First-principles data

Sb diffusion along the coincidence interface of Ru(0001) with Ti-terminated TiN(111), matched at 16:13 surface cells, rotated by 13.9°, TiN strained by 0.3% and 0.3%; PBEsol (remark: the same calculation in r2SCAN missed its lab check; an idealized interface); energy of the substitutional Sb above the most stable state of Sb there: 0.00 eV; energy of the pair of substitutional Sb and a vacancy on Ru sites above the most stable state of Sb there: 1.43 eV